{"compound": "Ga2Mg8Si", "space_group": "No. 12", "method": "r2SCAN meta-GGA", "average atomic basin volume of magnesium from Bader analysis [Å³]": 9.0, "average atomic basin volume of gallium from Bader analysis [Å³]": 50.8, "average atomic basin volume of silicon from Bader analysis [Å³]": 49.3}
{"compound": "Ce2Ru2Sn", "space_group": "Cmmm", "method": "r2SCAN meta-GGA", "average Bader charge of Ce [e]": 1.21, "average Bader charge of Ru [e]": -0.97, "average Bader charge of Sn [e]": -0.48}
{"compound": "InRu5Zr2B2", "space_group": "No. 127", "method": "r2SCAN meta-GGA", "real part of the dielectric function at 633 nm": 11, "imaginary permittivity ε″ at 633 nm": 21}
{"compound": "Zn2VWO6", "space_group": "P21/c", "method": "r²SCAN+U", "total magnetic moment per atom [μ_B/atom]": 0.0}
{"compound": "ZrTi2Al2", "space_group": "P4/mbm", "method": "r2SCAN meta-GGA", "nearest-neighbour spacing d(Al–Al) [Å]": 2.58, "nearest-neighbour bond length d(Ti–Al) [Å]": 2.68, "nearest-neighbour bond length d(Zr–Al) [Å]": 2.98}
{"compound": "Ba6P3O", "space_group": "Cmc21", "method": "HSE06 hybrid DFT", "calculated energy gap [eV]": 0.0}
{"compound": "Pt3Pr3Sb4", "space_group": "No. 220", "method": "r2SCAN meta-GGA", "Fermi-level DOS projected onto Pr 5d orbitals (per eV per Pr atom)": 0.66, "Fermi-level DOS projected onto Pt 5d orbitals (per eV per Pt atom)": 0.44, "Fermi-level DOS projected onto Sb 5s orbitals (per eV per Sb atom)": 0.030, "Fermi-level DOS projected onto Sb 5p orbitals (per eV per Sb atom)": 0.78}
{"compound": "Ca5SrO6", "space_group": "No. 12", "method": "r2SCAN meta-GGA", "nearest-neighbour bond length d(Ca–O) [Å]": 2.35, "nearest-neighbour bond length d(Sr–O) [Å]": 2.49}
{"compound": "C14H20N2O2", "space_group": "P21/c", "method": "r²SCAN+rVV10", "formation enthalpy [eV/atom]": -0.1}
{"compound": "Pt3MgSr3", "space_group": "No. 63", "method": "r2SCAN meta-GGA", "ε_2 at 0.5 eV excluding the intraband (Drude) term": 45, "ε_2 at 0.75 eV excluding the intraband (Drude) term": 34, "ε_2 at 1 eV excluding the intraband (Drude) term": 31, "ε_2 at 1.25 eV excluding the intraband (Drude) term": 19, "ε_2 at 1.5 eV excluding the intraband (Drude) term": 13, "ε_2 at 2 eV excluding the intraband (Drude) term": 9.4}
{"compound": "Np3LiK2S8", "space_group": "No. 1", "method": "HSE06 hybrid DFT", "calculated minimum vertical gap between the valence and conduction bands [eV]": 1.61}
{"compound": "Ni9Hf2Ge", "space_group": "No. 123", "method": "r2SCAN meta-GGA", "shear modulus [GPa]": 97.4, "Young's modulus E [GPa]": 252, "Poisson ratio": 0.29, "crystal density [g cm⁻³]": 11, "bulk modulus under hydrostatic loading [GPa]": 203, "universal anisotropic index": 0.36}